Computed values

RuCo2NiSi8 [R3m], +0.75% biaxial strain in the (0001) plane by PBE -> density of states within about 0.4 eV of the Fermi level 0.336 states/eV per atom, mean in-plane stress, positive in tension 2.138 GPa
Ca2LuTaO6 [P4/mmm, No. 123] by r²SCAN+D3(BJ) -> energy of formation -3.2 eV per atom
AgLiS [Cmcm, No. 63], under biaxial strain of +1% in the (010) plane by LDA -> theoretical band gap 1.4 eV
SrBaRu2O6 [Fm-3m, No. 225], P = 8 GPa by MACE-MPA-0 (machine-learned potential) -> volume 12 Å³ per atom